We ran r2SCAN+rVV10 on SiMe3(NHSiMe3) adsorbed on Si(100)-(2×1), with one F on each dimer atom (intact molecule, surface coverage 0.85 nm^-2) and found that its minimum non-bonding separation of adsorbate H from surface F is 2.46 Å.